{"formula": "InGaS2", "sg": "R3m", "xc": "MACE-MPA-0+D3(BJ) (machine-learned potential)", "elastic constant C44 [GPa]": 15.69, "Poisson's ratio νH in the Hill approximation": 0.234}
{"formula": "PtSn2", "sg": "Fm-3m, No. 225", "case": "using the PtGa2 cell parameters", "xc": "DFT (PBEsol)", "elastic constant C44 [GPa]": 22.33, "Poisson's ratio νH in the Hill approximation": 0.458, "polycrystalline longitudinal elastic wave velocity vl [km/s]": 5.294, "isotropic aggregate VS [km/s]": 1.467, "Debye temperature from elastic constants [K]": 192.2}
{"formula": "CdHgZnSe3", "sg": "P3m1", "xc": "DFT (PBE)", "remark": "doubtful", "elastic constant C44 [GPa]": 14.91, "Poisson's ratio νH in the Hill approximation": 0.345, "polycrystalline longitudinal elastic wave velocity vl [km/s]": 3.345, "isotropic aggregate VS [km/s]": 1.625, "Debye temperature from elastic constants [K]": 179.0}
{"formula": "HgZnS2", "sg": "P3m1, No. 156", "xc": "PET-OMat-S+D3(BJ) (machine-learned potential)", "elastic constant C44 [GPa]": 21.43}